Computed values

compound & space group & case & theory & mean distance to the nearest neighbour [Å] & distance between the film's outermost nuclei [Å] & shortest distance between two atoms [Å] \\
\hline
Ti3InAl2 & P4/mmm & (110) surface, 6.1 Å thick film & r²SCAN & 2.820 & 4.531 & 2.774 \\
RbKBi2O4 & C2 & (100) surface, 16.3 Å film & HSE06 & 2.228 & 15.30 & 2.046 \\
LaHfGe3 & P6_3/mmc & (11-20) surface, 12.8 Å thick film & r²SCAN & 2.678 & 12.31 & 2.489 \\
Y5Ir2 & C2/c & (001) surface, 10.6 Å thick film & r²SCAN & 2.738 & 9.257 & 2.617 \\
Fe2CoPtB2 & Fmm2 & (110) surface, 5.5 Å thick film & PBEsol & 2.090 & 4.647 & 2.019 \\
MgCd3S2Se2 & R3m & (11-20) surface, 6.3 Å film & HSE06 & 2.502 & 4.727 & 2.381 \\
FrTlCl3 & Fm-3m & (110) surface, 11.7 Å film & HSE06 & 2.862 & 11.19 & 2.502 \\
CuZn3Ga & Cmcm & (100) surface, 4.3 Å thick film & r²SCAN & 2.560 & 2.430 & 2.547 \\